{"compound": "interstitial H atom close to the interface between SiO2 and 4H-SiC(11-20)", "system": "0.1 Å into the amorphous SiO2 from interface 1, bonded to 1 C at charge +1, bonded to 2 Si at charge -1", "method": "HSE06", "remark": "one site in one model; its depth differs with its charge", "net spin moment (charge state -1) [μB]": 0.00, "length of the H atom's shortest bond, to Si (charge state -1) [Å]": 1.677, "intrinsic atomic orbital (IAO) charge of the H atom (charge state -1) [e]": -0.29}